| compound | space group | case | method | result |
|---|---|---|---|---|
| Cu3S2Se | P-6m2 | +2.4% uniaxial strain along [0001] | r2SCAN+D3(BJ) | D(E) averaged from about 0.4 eV below to about 0.4 eV above EF 0.293 states/eV per atom |
| Hf₄Ni₇Ge₆ | Im3̄m | (001) in-plane biaxial strain of +3% | DFT (LDA) | D(E) averaged from about 0.4 eV below to about 0.4 eV above EF 0.720 states/eV per atom |
| HfTaC₂ | Pm | - | vdW-DF-cx | D(E) averaged from about 0.4 eV below to about 0.4 eV above EF 0.252 states/eV per atom |
| NbRu₂IrO₈ | Cmm2 | +1% [001] uniaxial strain | DFT (LDA) | D(E) averaged from about 0.4 eV below to about 0.4 eV above EF 0.473 states/eV per atom; strain energy 0.662 meV/atom; uniaxial stress σ (positive in tension) 2.446 GPa |